Simulation summary

Crystal, Case, Theory, Remark, Result
otherwise uncovered germanium (001) surface with 2×1 periodicity, "reaction SH* → S* + H* (decomposition of an adsorbed fragment; the group's H moves to a surface Ge atom that is two bonds from its site, and its S atom bonds to a surface Ge atom that is bonded to its site) at the two atoms of one dimer (Ge-SH and Ge-H), 2.56 nm² cell", r2SCAN+rVV10, "this method missed its lab check on barriers; may be too high, as neighbouring dimers tilt alike at a saddle", activation barrier 1.11 eV; reverse barrier 1.11 eV
"GaAs (110) surface, otherwise clean", "reaction AsH2C(CH3)3(g) + CH3* → AsHC(CH3)3* + CH4(g) (exchange with a surface group; the molecule's H atom bonds to the surface group's C atom, and the rest of the molecule stays on the surface) at a surface Ga atom, a neighbouring As bears H, 1.35 nm² cell", rev-vdW-DF2//r2SCAN+rVV10, not checked against measurements, activation barrier (from the adsorbed state) 1.16 eV; transition-state energy (relative to the separated reactants) 0.28 eV; reverse barrier (from the adsorbed products) 1.33 eV
clean RuO2(110) surface, "etch step CF4(g) → CF3 (on 1 Ru) + F (on 1 Ru), where the CF3 is held only through its F, with no bond from its C to the surface (CF4 breaking its C-F bond), 1.18 nm² cell", RPBE//r2SCAN+rVV10, not checked against measurements; its electronic state is in doubt; r2SCAN+rVV10's magnetism here may be an artefact, activation barrier (from the adsorbed state) 1.61 eV; transition-state energy (relative to the separated reactants) 1.91 eV; overall barrier (largest rise from any state to a later one) 1.91 eV
"GaN (10-10) surface, otherwise clean", "reaction NH3(g) + C2H5* → NH2* + C2H6(g) (exchange with a surface group; the molecule's H atom bonds to the surface group's C atom, and the rest of the molecule stays on the surface) at a surface Ga atom, a neighbouring N bears H, 1.32 nm² cell", r2SCAN+rVV10, not checked against measurements, activation barrier (from the adsorbed state) 1.63 eV; transition-state energy (relative to the separated reactants) -0.06 eV; reverse barrier (from the adsorbed products) 0.23 eV
amorphous SiO2 with 4.1 F/nm², "etch step (*O)3SiF + Cl2(g) → (*O)2SiClF + *OCl (Cl2 breaking the Si-O back bond), at a site where one Si atom starts bonded to F at 1.56, O at 1.61, O at 1.62, O at 1.63 Å, 1.45 nm² cell", r2SCAN+rVV10, "this method missed its lab check on barriers; a lower path may exist; a spin crossing wasn't calculated; one patch of a glass that a learned potential made; one site of one small amorphous model; the surface is metastable, as it has a lower form", activation barrier (from the adsorbed state) 3.35 eV; transition-state energy (relative to the separated reactants) 2.98 eV; reverse barrier 2.70 eV; overall barrier (largest rise from any state to a later one) 3.35 eV
bare monoclinic HfO2(-111), "reaction NH3 → NH2* + H* (dissociative adsorption), 1.31 nm² cell", r2SCAN+rVV10, this method missed its lab check on barriers, activation barrier (from the adsorbed state) 0.66 eV; transition-state energy (relative to the separated reactants) -0.79 eV; reverse barrier 0.01 eV
Si(111):H, "reaction SnCl2(g) + H* → SnHCl2* (insertion in a surface bond) at a surface Si atom, 1.15 nm² cell", rev-vdW-DF2//r2SCAN+rVV10, not checked against measurements, activation barrier (from the adsorbed state) 1.46 eV; transition-state energy (relative to the separated reactants) 0.99 eV; reverse barrier 1.27 eV; overall barrier (largest rise from any state to a later one) 1.46 eV
"Si0.5Ge0.5(100)-(2×1), with one F on each dimer atom", "etch step (*Ge)(*Si)GeF2 + HF(g) → (*Si)GeF3 + *GeH (HF breaking the Ge-Ge back bond; once the site has reacted with 1 F2), at the Ge that starts bonded to F at 1.72, F at 1.78, Si at 2.40 and Ge at 2.43 Å, whose 2.43 Å bond breaks, 1.22 nm² cell", HSE06-D3(BJ)//r2SCAN+rVV10 with a ωB97M-V cluster correction, r2SCAN+rVV10 missed its lab check on barriers; one random arrangement of the alloy, activation barrier (from the adsorbed state) 2.22 eV; transition-state energy (relative to the separated reactants) 1.75 eV; reverse barrier 1.68 eV
"(11-20) surface of AlN, otherwise clean", "reaction H2(g) + Cl* → H* + HCl(g) (exchange with a surface group; the molecule's H atom bonds to the surface group's Cl atom, and the rest of the molecule stays on the surface) at a surface Al atom, a neighbouring N bears H, 1.07 nm² cell", RPBE//r2SCAN+rVV10, not checked against measurements; no saddle was found, activation barrier (from the adsorbed state) 1.60 eV
pristine In0.5Ga0.5As(110), "etch step *GaBr + HBr(g) → *GaBr-Br + H (on 1 As), where Br is shared with Ga (HBr splitting its H-Br bond; once the site has reacted with 1 HBr), 1.46 nm² cell", HSE06-D3(BJ)//r2SCAN+rVV10, not checked against measurements; a barrierless path may exist; a higher saddle may lie on the way; the alloy is an ordered stand-in; the molecule first splits at other atoms; the saddle covers only a later part of the step, activation barrier (from the start of the path) 1.05 eV; transition-state energy (relative to the separated reactants) -0.51 eV
bare β-Si3N4(0001) surface, "reaction WF5* → WF4* + F* (further dissociation; following WF6 → WF5* + F*; the grafted W is bonded to three N of the surface), 1.50 nm² cell", r2SCAN+rVV10, not checked against measurements; the starting surface has a lower form, activation barrier 0.78 eV; reverse barrier 2.74 eV
"hydroxylated α-Al2O3(0001), with 15.3 bridging OH per nm²", "reaction O-H* + (O)2TaCl3* → (O)3TaCl2* + HCl (later ligand exchange; following O-H* + TaCl5 → O-TaCl4* + HCl and then O-H* + O-TaCl4* → (O)2TaCl3* + HCl; the grafted Ta is bonded to two O and one OH of the surface), 1.37 nm² cell", rev-vdW-DF2//r2SCAN+rVV10, r2SCAN+rVV10 missed its lab check on barriers, "activation barrier 0.91 eV; reverse barrier (from an intermediate) 0.12 eV; overall barrier (largest rise from any state to a later one, desorption included) 1.40 eV"
amorphous Na2Si2O5 network, "reaction Na-O + NH3 → Na-NH2 + H-O of one molecule with one Na-O bond, at one 2.28 Å bond picked as typical, with the attacked Na bonded to 5 O, and the leaving O to 1 Si and 3 Na at angles of 86°, 99° and 134° to the bond", r2SCAN+rVV10, "barely checked against measurements; a learned potential made the glass; other bonds change too; probably about 0.2 eV too low, to judge by coupled cluster on molecules; the search is unsure in glasses with a metal; includes the molecule's move from another atom, where it may react more easily", activation barrier (from the molecule's lowest state beside the bond) 1.58 eV
bare diamond(100) with symmetric dimers (2×1), "etch step CHF3(g) → CF2 (near the surface, with no covalent bond to it) + F (on 1 C) + H (on 1 C) (CHF3 breaking its C-F bond), 1.01 nm² cell", HSE06-D3(BJ)//r2SCAN+rVV10, not checked against measurements; other bonds change too; r2SCAN+rVV10's magnetism here may be an artefact, activation barrier (from the adsorbed state) 1.85 eV; transition-state energy (relative to the separated reactants) 1.67 eV; reverse barrier 2.35 eV; overall barrier (largest rise from any state to a later one) 1.85 eV
"hydroxylated MgO(111), with 13.1 bridging OH per nm²", "etch step *Mg + *OH + HF(g) → *Mg-F + H2O(g) (HF turning OH into H2O), 0.91 nm² cell", r2SCAN+rVV10, not checked against measurements; the saddle may be that of another motion, activation barrier (from the adsorbed state) 1.28 eV; transition-state energy (relative to the separated reactants) 0.39 eV; reverse barrier (from the adsorbed products) 1.95 eV
GaP(110) clean surface, "reaction Te (adatom) + P (top layer) → Te (top layer) + P (adatom) (an adatom's exchange into the top layer), 1.25 nm² cell", RPBE//r2SCAN+rVV10, not checked against measurements, activation barrier (largest rise from a minimum to a saddle) 0.96 eV; reverse barrier (largest rise from a minimum to a saddle) 0.49 eV
otherwise H-terminated 3C-SiC(001)-(2×1) surface, "reaction SiF4(g) → SiF3* + F* (dissociative adsorption) at the two atoms of one dimer (bare Si and bare Si), 1.52 nm² cell", rev-vdW-DF2//r2SCAN+rVV10, r2SCAN+rVV10 missed its lab check on barriers, activation barrier (from the adsorbed state) 0.17 eV; transition-state energy (relative to the separated reactants) -0.07 eV; reverse barrier 2.48 eV; overall barrier (largest rise from any state to a later one) 0.17 eV
InN(000-1) with adsorbed H, "reaction Ga(C2H5)3(g) + H* → Ga(C2H5)2* + C2H6(g) (exchange with a surface group; the molecule's C atom bonds to the surface group's H atom, and the rest of the molecule stays on the surface) at a surface N atom, H on three top atoms in four, 1.30 nm² cell", RPBE//r2SCAN+rVV10, not checked against measurements, activation barrier (from the adsorbed state) 1.29 eV; transition-state energy (relative to the separated reactants) 1.05 eV; reverse barrier (from the adsorbed products) 1.13 eV
α-AlF3(01-12) at its fivefold-coordinated site, "ligand transfer F* + SiCl(CH3)3 → Cl* + SiF(CH3)3, which hands Cl to a top Al atom (originally bonded to 5 F), 1.92 nm² cell", RPBE//r2SCAN+rVV10, r2SCAN+rVV10 missed its lab check on barriers, activation barrier (from the adsorbed state) 0.82 eV; transition-state energy (relative to the separated reactants) 0.78 eV; reverse barrier (from the adsorbed products) 0.56 eV
"amorphous Si2N2O with NH2, OH and NH surface densities of 1.7, 3.4 and 3.4 nm⁻², respectively", "etch step (*N)(*O)2Si(OH) + H2O(g) → (*O)2Si(OH)2 + *NH (H2O breaking the Si-N back bond), at the Si that starts bonded to O at 1.62, O at 1.63, O at 1.63 and N at 1.71 Å, whose 1.71 Å bond breaks, 1.18 nm² cell", rev-vdW-DF2//r2SCAN+rVV10, "r2SCAN+rVV10 missed its lab check on barriers; a higher saddle may lie on the way; its edge-sharing tetrahedra may be unusually reactive; one patch of a glass that a learned potential made; one site of one small amorphous model; the surface is metastable, as it has a lower form", activation barrier (from the adsorbed state) 1.72 eV; transition-state energy (relative to the separated reactants) 0.77 eV; reverse barrier 0.93 eV